Zr$_{8}$Bi (001) (space group I4/mmm), 6.3 Å film; r²SCAN+SOC; electron work function 3.56 eV
BaCu$_{2}$GaS$_{4}$ (100) (space group I$\bar{4}$2m), 6.3 Å film; HSE06; electron work function 5.63 eV